Computed values

Q: What does r2SCAN+rVV10 give for a full inhibitor layer of trimethoxy(phenyl)silane (bound by SiPh(OMe)3 → SiC9H13O3* + ½ H2) on clean Cu(111) surface (supercell area 1.48 nm², surface density 2.0 molecules per nm²) (remark: the full layer is unfavourable at 200 °C and 100 Pa; this layer may not form)?
A: The maximum pinhole diameter after loss of the most weakly bound molecule is 3.1 Å, the θ_vdW is 0.99, the diameter of the widest gap between adsorbed molecules is 0.5 Å and the mean molecular height above the surface, measured to the topmost atom is 6.5 Å.

Q: What does r2SCAN+rVV10 give for a full inhibitor layer of 1,3-dimethylimidazol-2-ylidene (bound by IMe → C5H7N2* + ½ H2) on clean TiN(100) surface (supercell area 1.78 nm², surface density 3.4 molecules per nm²)?
A: The maximum pinhole diameter after loss of the most weakly bound molecule is 3.2 Å, the θ_vdW is 0.92, the diameter of the widest gap between adsorbed molecules is 2.7 Å and the mean molecular height above the surface, measured to the topmost atom is 5.4 Å.